monoclinic HfO₂ (space group P2₁/c, monoclinic), N substitutional on O paired with a Nb substitutional on Hf, charge +1, spin 1/2, on the O site with 3 Hf at a mean 2.08 Å, about C1 symmetry, nucleus: O with 1 Nb at 1.92 Å and 2 Hf at 2.15 to 2.23 Å, 2.65 Å from the atom with the most spin / HSE06 (remark: this charge is never the stable one) / principal ¹⁷O hyperfine value (smallest in size): -3.54 MHz / principal ¹⁷O hyperfine value (middle in size): -4.37 MHz / principal ¹⁷O hyperfine value (largest in size): -38.8 MHz / core-polarization part of the isotropic ¹⁷O hyperfine coupling: 9.83 MHz